First-principles data

HfMgZn4 in P6/mmm, #191 | PET-OMAD-S (machine-learned potential) | bulk elastic modulus 76 GPa
Rb3Ag2AuCl6 in C2/m | HSE06 hybrid DFT | bulk elastic modulus 9 GPa
CaSe2Sn in R-3m, #166 | r2SCAN meta-GGA | bulk elastic modulus 52 GPa
AlHf2Si2 in Immm, #71 | MACE-MPA-0 (machine-learned potential) | bulk elastic modulus 144 GPa
Ti2Nb2VFe in C2/m | DFT (PBEsol) | bulk elastic modulus 171 GPa
AuLaSe2 in Pnnm, #58 | PET-OMat-S (machine-learned potential) | bulk elastic modulus 40 GPa
PdSn2 in Pnnm, #58 | HSE06 hybrid DFT | bulk elastic modulus 85 GPa
ordered ZnS0.6Te0.4 in C2, #5 | Stillinger-Weber (force field) | bulk elastic modulus 88 GPa
Al3CuY2 in Cm, #8 | MACE-MPA-0 (machine-learned potential) | bulk elastic modulus 71 GPa
HfS3Se3Sn2 in P3m1, #156 | rVV10 | bulk elastic modulus 35 GPa
zinc blende GaN | r2SCAN meta-GGA | bulk elastic modulus 197 GPa [experimental value: GaN (hexagonal, P63mc): bulk modulus = 194 GPa (Voigt average of measured single-crystal stiffnesses)]
As4Se4I3Br in Cm | HSE06+D3(BJ) | bulk elastic modulus 24 GPa
AlY2Zn3 in Cm, #8 | PET-OMAD-S (machine-learned potential) | bulk elastic modulus 73 GPa
LaNbSe4 in P2/c | SevenNet-0+D3(BJ) (machine-learned potential) | bulk elastic modulus 50 GPa
Al2BCHf4 in P-3m1, #164 | DFT (PBEsol) | bulk elastic modulus 126 GPa
Cu3NiZr4 in P4/mmm, #123 | PET-OMat-S (machine-learned potential) | bulk elastic modulus 119 GPa
GaGeMg2 in Amm2, #38 | PET-MAD-S 1.6 (machine-learned potential) | bulk elastic modulus 57 GPa
KLaRbSbSe4 in P2/m, #10 | PET-OMat-S (machine-learned potential) | bulk elastic modulus 32 GPa
FeAgO4 in I-4 | r2SCAN meta-GGA | bulk elastic modulus 26 GPa
Li2PbSe3 in Imm2, #44 | SevenNet-0 (machine-learned potential) (remark: doubtful: it relaxed to a cell whose proportions differ from the given one's by over 8%) | bulk elastic modulus 29 GPa
ordered Hg0.2Mg0.8S in I-4m2, #119 | DFT (PBEsol) | bulk elastic modulus 58 GPa
Nb8Tl in Fmmm, #69 | SevenNet-l3i5 (machine-learned potential) | bulk elastic modulus 165 GPa
CdMg2O4Zn in Pmmm, #47 | r2SCAN+rVV10 | bulk elastic modulus 170 GPa
Al2B2InN5 in Imm2, #44 | DFT (PBEsol) | bulk elastic modulus 231 GPa